Simulation summary

When TlCaF3 (space group #129) is calculated with DFT-HSE06, the volume is 18.3 Å³ per atom.

When RaAg2CdSb2 (space group P21/m) is calculated with r2SCAN+rVV10, the net magnetization is 0.00 Bohr magnetons per atom.

When MgNi2Si (space group Pmmn) is calculated with DFT-PBE, the volume is 13.7 Å³ per atom.

We ran r2SCAN+rVV10 on CsReCl4 (space group #123) and found that its volume is 38.3 Å³ per atom.

We ran DFT-r2SCAN on CaFe2Se4 (space group Cccm) and found that its E_f is -0.91 eV per atom.

We ran DFT-PBE on LaCrOS2 (space group #62) and found that its maximum on-site magnetic moment is 2.35 μB, its magnetic polarization J is 0.39 T and its lowest energy among non-FM spin configurations, referenced to FM is 1 meV per magnetic atom.

We ran DFT-r2SCAN on GeMoO4 (space group I41/a) and found that its E_f is -1.67 eV per atom.

When PtSiS (space group P21/c) is calculated with DFT-r2SCAN, the volume is 16.8 Å³ per atom.